Cu6 cluster on Rh(111), lowest heaped or upright form by PBEsol => minimum intra-cluster Cu-Cu bond length 2.32 Å, shortest bond length to surface Rh 2.48 Å, total Bader charge of the cluster 0.52 e, cluster net spin magnetic moment from Hirshfeld analysis 0.0 μ_B, metal–support adhesion energy of the whole cluster, with the free cluster held in its adsorbed shape (positive if bound) 10.38 eV
the reaction CH3CH* → CH2CH* + H* on W(110) by r2SCAN+rVV10//rev-vdW-DF2 (remark: the same calculation in rev-vdW-DF2 missed its lab check) => activation energy from the adsorbed reactant 0.18 eV